Simulation summary

[DFT (r2SCAN)] IGZO in P2/m, No. 10, Ga self-interstitial (Ga(i)), ordered cation arrangement, net magnetization 0 μB (q = +3), 1 μB (q = +2), local-minimum rather than ground-state structure for q = +3 (remark: the same atoms are lower as another defect; one charge is never the lowest (negative U); such barriers missed their lab check, and real ones can be far lower): classical barrier for hole capture at charge state +2 (configuration-coordinate diagram) = 0.13 eV
[DFT (r2SCAN)] wurtzite gallium nitride, vacancy-As pair (V(Ga)–As(N)), M_tot = 0 μ_B at q = -1, M_tot = 1 μ_B at q = -2 (remark: the same atoms are lower as another defect; one charge is never the lowest (negative U); such barriers missed their lab check, and real ones can be far lower): classical barrier for electron capture at charge state -1 (configuration-coordinate diagram) = 0.01 eV, Marcus barrier for conduction-band electron capture by the -1 charge state = 0.01 eV, classical barrier for hole capture at charge state -2 (configuration-coordinate diagram) = 1.80 eV, activation barrier for capture of a hole at charge -2, Marcus model = 1.06 eV
[HISS] beta-Si3N4 in P63/m, Se on N's site, on the N site with 3 Si neighbours at a mean 1.74 Å, net spin 0 μB at charge +1 and 1 μB at charge 0, in a metastable form at charge 0 (remark: one charge is never the lowest (negative U); from an extrapolated curve; such barriers missed their lab check, and real ones can be far lower): classical barrier for electron capture at charge state +1 (configuration-coordinate diagram) = 0.00 eV, Marcus barrier for conduction-band electron capture by the +1 charge state = 0.01 eV, activation barrier for capture of a hole at charge 0, Marcus model = 1.89 eV
[DD-r2SCAN] 4H-silicon carbide, Ag interstitial (Ag(i)), M_tot = 0 μ_B at q = +1, M_tot = 1 μ_B at q = 0 (remark: one charge is never the lowest (negative U); one vibration describes it poorly; from an extrapolated curve; such barriers missed their lab check, and real ones can be far lower): classical barrier for electron capture at charge state +1 (configuration-coordinate diagram) = 0.15 eV, Marcus barrier for conduction-band electron capture by the +1 charge state = 0.01 eV, activation barrier for capture of a hole at charge 0, Marcus model = 0.34 eV
[HISS] hafnium oxide in Pca21, No. 29, O vacancy (V(O)), at the O site with 4 Hf neighbors (average distance 2.18 Å), spin moment 1 μB in the -1 charge state and 0 μB in the -2 charge state (remark: such barriers missed their lab check, and real ones can be far lower): classical barrier for electron capture at charge state -1 (configuration-coordinate diagram) = 0.00 eV, Marcus barrier for conduction-band electron capture by the -1 charge state = 0.00 eV
[DD-r2SCAN] α-quartz SiO2 in P3221, vacancy of Si, net spin 0 μB at charge 0 and 1 μB at charge -1, in a metastable form at charge -1 (remark: a lower electronic state was found; one charge is never the lowest (negative U); one vibration describes it poorly; from an extrapolated curve; such barriers missed their lab check, and real ones can be far lower): classical barrier for electron capture at charge state 0 (configuration-coordinate diagram) = 0.01 eV, Marcus barrier for conduction-band electron capture by the 0 charge state = 0.00 eV, activation barrier for capture of a hole at charge -1, Marcus model = 0.07 eV
[hybrid DFT (HSE06)] β-Ga2O3 in C2/m, vacancy of O next to a vacancy of O, on the O site with 3 Ga neighbours at a mean 1.91 Å and the O site with 4 Ga neighbours at a mean 2.01 Å, net spin 1 μB at charge +3 and 0 μB at charge +2, in a metastable form at charge +2 (remark: one charge is never the lowest (negative U); the pair isn't bound at some charges; the host also self-traps holes; such barriers missed their lab check, and real ones can be far lower): classical barrier for hole capture at charge state +2 (configuration-coordinate diagram) = 0.04 eV, activation barrier for capture of a hole at charge +2, Marcus model = 0.02 eV
[hybrid DFT (HSE06)] diamond cubic silicon in Fd-3m, No. 227, substitutional Pt (Pt(Si)), M_tot = 0 μ_B at q = +2, M_tot = 1 μ_B at q = +1 (remark: from an extrapolated curve; such barriers missed their lab check, and real ones can be far lower): classical barrier for electron capture at charge state +2 (configuration-coordinate diagram) = 1.81 eV
[DD-r2SCAN] sapphire (alumina), Al-site Cr (Cr(Al)), M_tot = 4 μ_B at q = -1, M_tot = 5 μ_B at q = -2 (remark: such barriers missed their lab check, and real ones can be far lower): classical barrier for electron capture at charge state -1 (configuration-coordinate diagram) = 0.07 eV, Marcus barrier for conduction-band electron capture by the -1 charge state = 0.06 eV